Simulation summary

Within HSE, Nb6IrPt (Pm-3) is found to have an electronic density of states near the Fermi level (within about 0.4 eV) of 0.647 states/eV per atom.
Al2NP (Pmc21) (-4.5% uniaxial strain along [010]) was studied in B3LYP, where its calculated bandgap energy equals 2.27 eV.
Hg4SeTe3 (I-42m) was studied in LDA, where its heat of formation equals -0.15 eV atom⁻¹.
Within AM05, In3AlN3As (Cm) (on the lattice of Ga3AlN3As) is found to have a calculated bandgap energy of 0.00 eV.